Simulation summary

perovskite SrHfO3 with 2 K for Sr and 1 O vacancy in 8 formula units, lowest arrangement found, stress-free, space group Pm / r2SCAN+rVV10 (remark: not checked against measurements) / K effective coordination number 10.8 / maximum displacement of potassium atoms from their ideal sites 0.10 Å / average Hf bond length 2.061 Å / shortest Hf bond length 1.953 Å / Hf effective coordination number 5.7 / maximum displacement of hafnium atoms from their ideal sites 0.12 Å